Simulation summary

GaN (space group P63mc), manganese on the gallium sublattice at a threading edge dislocation with b = 1/3⟨11-20⟩, Burgers vector 1/3⟨11-20⟩, line along [0001], glide plane (1-100), core structure: 5/7 ring, one defect per 10.4 Å of line
functional: HSE06 on r2SCAN geometries
remark: not checked against measurements
thermodynamically stable defect charge state at the core, EF at 51% of the band gap above the VBM: 1 e
equilibrium charge state q in the bulk for EF = E_VBM + 51% of Eg: -1 e
charge transition level ε(+1/-1) at the dislocation core, relative to the bulk VBM: 1.74 eV
+2/+1 charge-state transition energy in the bulk crystal, away from the dislocation, referenced to the bulk valence band edge: 0.45 eV
+1/0 charge-state transition energy in the bulk crystal, away from the dislocation, referenced to the bulk valence band edge: 0.85 eV
0/-1 charge-state transition energy in the bulk crystal, away from the dislocation, referenced to the bulk valence band edge: 1.62 eV

Ge (space group Fd-3m), V_Ge at a 30° Shockley partial, Burgers vector 1/6⟨112⟩, line along ⟨110⟩, glide plane (111), core structure: glide set, with its core atoms paired along the line, one defect per 16.1 Å of line
functional: HSE06 on r2SCAN geometries
remark: not checked against measurements; an electronic state is unsure
stable q (core site, EF − EV = Eg/2): -1 e
equilibrium charge state q in the bulk for EF = E_VBM + Eg/2: -2 e
charge transition level ε(0/-1) at the dislocation core, relative to the bulk VBM: 0.31 eV
charge transition level ε(-1/-2) at the dislocation core, relative to the bulk VBM: 0.49 eV
0/-1 charge-state transition energy in the bulk crystal, away from the dislocation, referenced to the bulk valence band edge: 0.23 eV
-1/-2 charge-state transition energy in the bulk crystal, away from the dislocation, referenced to the bulk valence band edge: 0.34 eV

SiC (space group P63mc), S on C's site at the C core of the basal 90° Shockley partial, 4H polytype, Burgers vector 1/3⟨1-100⟩, line along ⟨11-20⟩, glide plane (0001), core structure: glide set, with the double-period reconstruction, one defect per 12.3 Å of line
functional: HSE06 on r2SCAN geometries
remark: not checked against measurements
stable q (core site, EF − EV = Eg/2): 1 e
equilibrium charge state q in the bulk for EF = E_VBM + Eg/2: 2 e
charge transition level ε(+2/+1) at the dislocation core, relative to the bulk VBM: 1.23 eV
charge transition level ε(+1/0) at the dislocation core, relative to the bulk VBM: 1.90 eV
+2/+1 charge-state transition energy in the bulk crystal, away from the dislocation, referenced to the bulk valence band edge: 2.59 eV
+1/0 charge-state transition energy in the bulk crystal, away from the dislocation, referenced to the bulk valence band edge: 2.80 eV

an extra Bi atom in fluorosilicate glass (SiOF) with 7% F, Fermi level at mid-gap
functional: HSE06 on r2SCAN geometries
remark: not checked against measurements; the glass is a bond-switching model
energetically favored charge state: 1 e

single La interstitial in amorphous sp² BN, EF = Eg/2 above the VBM
functional: r2SCAN
remark: not checked against measurements; the glass is a bond-switching model
energetically favored charge state: 1 e

an extra Mo atom in amorphous Nb2O5, Fermi level at mid-gap
functional: HSE06 on r2SCAN geometries
remark: not checked against measurements; a learned potential made the glass
energetically favored charge state: 6 e

interstitial Al in amorphous Al2SiO5, EF = Eg/2 above the VBM
functional: PBEsol on r2SCAN geometries
remark: not checked against measurements; a learned potential made the glass
energetically favored charge state: 3 e

interstitial Rb in amorphous SiO2, EF = Eg/2 above the VBM
functional: HSE06 on r2SCAN geometries
remark: not checked against measurements; a learned potential made the glass
energetically favored charge state: 1 e

interstitial Cu in amorphous Ge2As3Se5, EF = Eg/2 above the VBM
functional: DD-PBE0 on r2SCAN geometries
remark: not checked against measurements; a learned potential made the glass; the guest binds to a flaw of the glass in some cells
energetically favored charge state: 1 e

interstitial Sb in amorphous SiO2, EF = Eg/2 above the VBM
functional: r2SCAN
remark: not checked against measurements; a learned potential made the glass
energetically favored charge state: 0.00 e

an extra Al atom in amorphous Zr2Al2O7, Fermi level at mid-gap
functional: DD-PBE0 on r2SCAN geometries
remark: not checked against measurements; a learned potential made the glass
energetically favored charge state: 3 e

interstitial Cu in amorphous GeS2, EF = Eg/2 above the VBM
functional: HSE06 on r2SCAN geometries
remark: not checked against measurements; a learned potential made the glass; no lower charge was tried; the guest binds to a flaw of the glass in some cells
energetically favored charge state: -1 e

single In interstitial in amorphous sp² BN, EF = Eg/2 above the VBM
functional: r2SCAN
remark: not checked against measurements; the glass is a bond-switching model
energetically favored charge state: 1 e

interstitial K in amorphous TiSi2O6, EF = Eg/2 above the VBM
functional: HSE06 on r2SCAN geometries
remark: not checked against measurements; a learned potential made the glass
energetically favored charge state: 1 e

Cs interstitial in carbon-doped oxide (SiCOH) with CH3:Si = 2:3, EF = Eg/2 above the VBM
functional: PBEsol on r2SCAN geometries
remark: not checked against measurements; the glass is a bond-switching model
energetically favored charge state: 1 e

an extra Sb atom in fluorosilicate glass (SiOF) with 7% F, Fermi level at mid-gap
functional: r2SCAN
remark: not checked against measurements; the glass is a bond-switching model
energetically favored charge state: 0.00 e

Rb-atom interstitial in amorphous SiCN:H film material with hydrogen concentration of 39 at.%, EF = Eg/2 above the VBM
functional: PBEsol on r2SCAN geometries
remark: not checked against measurements; the glass is a bond-switching model
energetically favored charge state: 1 e

interstitial Ir in amorphous SiO2, EF = Eg/2 above the VBM
functional: HSE06 on r2SCAN geometries
remark: not checked against measurements; a learned potential made the glass
energetically favored charge state: 0.00 e

single Li atom inserted into the a-Si:H network at 10 at.% H, EF = Eg/2 above the VBM
functional: r2SCAN
remark: not checked against measurements; a learned potential made the glass
energetically favored charge state: 1 e

an extra Sc atom in hydrogenated amorphous silicon carbonitride (SiCN:H) with 39% H, Fermi level at mid-gap
functional: r2SCAN
remark: not checked against measurements; the glass is a bond-switching model
energetically favored charge state: 1 e

an extra Zn atom in organosilicate glass (SiCOH) with CH2 as a quarter of its bridges, Fermi level at mid-gap
functional: PBEsol on r2SCAN geometries
remark: not checked against measurements; the glass is a bond-switching model; no lower charge was tried
energetically favored charge state: 0.00 e

interstitial K in amorphous SrTiO3, EF = Eg/2 above the VBM
functional: r2SCAN
remark: not checked against measurements; a learned potential made the glass
energetically favored charge state: 1 e

extra In atom in hydrogenated amorphous silicon carbide (SiC:H) with 42% H, EF = Eg/2 above the VBM
functional: r2SCAN+rVV10 on r2SCAN geometries
remark: not checked against measurements; the glass is a bond-switching model; no lower charge was tried
energetically favored charge state: 0.00 e

interstitial Na atom in hydrogenated amorphous carbon (a-C:H) containing 36 at.% H, EF = Eg/2 above the VBM
functional: PBEsol on r2SCAN geometries
remark: not checked against measurements; the glass is a bond-switching model
energetically favored charge state: 1 e

Si (space group Fd-3m), H_i at the 30° Shockley partial, Burgers vector 1/6⟨112⟩, line along ⟨110⟩, glide plane (111), core structure: glide set, with its core atoms paired along the line, one defect per 15.4 Å of line
functional: HSE06 on r2SCAN geometries
remark: not checked against measurements
stable q (core site, EF − EV = Eg/2): 1 e
equilibrium charge state q in the bulk for EF = E_VBM + Eg/2: 1 e
charge transition level ε(+1/0) at the dislocation core, relative to the bulk VBM: 0.69 eV
charge transition level ε(0/-1) at the dislocation core, relative to the bulk VBM: 0.87 eV
+1/-1 charge-state transition energy in the bulk crystal, away from the dislocation, referenced to the bulk valence band edge: 0.81 eV

an extra La atom in amorphous TiO2, Fermi level at mid-gap
functional: r2SCAN+rVV10 on r2SCAN geometries
remark: not checked against measurements; a learned potential made the glass
energetically favored charge state: 3 e

K-atom interstitial in amorphous SiCN:H film material with hydrogen concentration of 39 at.%, EF = Eg/2 above the VBM
functional: r2SCAN+rVV10 on r2SCAN geometries
remark: not checked against measurements; the glass is a bond-switching model
energetically favored charge state: 1 e

extra Ga atom in hydrogenated amorphous silicon carbide (SiC:H) with 42% H, EF = Eg/2 above the VBM
functional: DD-PBE0 on r2SCAN geometries
remark: not checked against measurements; the glass is a bond-switching model; no lower charge was tried
energetically favored charge state: 0.00 e

interstitial Na in amorphous WO3, EF = Eg/2 above the VBM
functional: PBEsol on r2SCAN geometries
remark: not checked against measurements; a learned potential made the glass
energetically favored charge state: 1 e

interstitial Ru in amorphous TiO2, EF = Eg/2 above the VBM
functional: PBEsol on r2SCAN geometries
remark: not checked against measurements; a learned potential made the glass
energetically favored charge state: 4 e

interstitial K in amorphous ZrO2, EF = Eg/2 above the VBM
functional: r2SCAN+rVV10 on r2SCAN geometries
remark: not checked against measurements; a learned potential made the glass
energetically favored charge state: 1 e

interstitial Ru in amorphous Ga2O3, EF = Eg/2 above the VBM
functional: HSE06 on r2SCAN geometries
remark: not checked against measurements; a learned potential made the glass
energetically favored charge state: 3 e